Computed values

At the HSE06 level, RhScAl2S6 [R-3, no. 148] shows a calculated Eg of 2.2 eV.
According to DD-r2SCANH, Sc2SrSnO6 [R3, no. 146] has a calculated Eg of 6.0 eV.
According to HSE06, OsInOCl4 [C2/m] has a calculated Eg of 0.0 eV.
At the r2SCAN level, Ti2TaAl3 [Cmmm] shows a calculated Eg of 0.0 eV.
According to evGW0@r2SCAN, BaSrZr2O6 [I-42m] has a calculated Eg of 5.4 eV.
At the LDA (VWN) level, Sc3AlN4 [Cmmm, no. 65] (-1% biaxial strain parallel to (001)) (remark: doubtful: the gap is so narrow that the bands may be crossed or inverted) shows a calculated Eg of 0.1 eV.
According to r2SCAN, VGeO4 [I-4, no. 82] (-1% [001] uniaxial strain) has a calculated Eg of 0.6 eV.
According to HSE06, Zr3STe5 [P3m1, no. 156] has a calculated Eg of 0.0 eV.
According to r2SCAN+rVV10, NbCoGa2 [P4/mmm, no. 123] (-3% [100] uniaxial strain) has a calculated Eg of 0.0 eV.
According to LDA, Sr3Ti2ZrO9 [P-3m1, no. 164] has a calculated Eg of 2.1 eV.
According to r2SCAN+rVV10, YSc2Rh3Ni6 [C2/m, no. 12] has a calculated Eg of 0.0 eV.
According to HISS, ZrTiV2N2 [Pm, no. 6] has a calculated Eg of 0.0 eV.